First-principles data

AgPbI3 (R-3) was studied in r2SCAN+rVV10, where its formation energy per atom equals -0.52 eV per atom.

Within r2SCAN+rVV10, LiFeCl3 (Fddd) is found to have a formation energy per atom of -1.53 eV per atom.

Within r2SCAN, KTiSe2 (R-3m) is found to have a formation energy per atom of -1.42 eV per atom.

Within PBE, Ag3BaTa3O10 (Fmm2) is found to have a formation energy per atom of -2.15 eV per atom.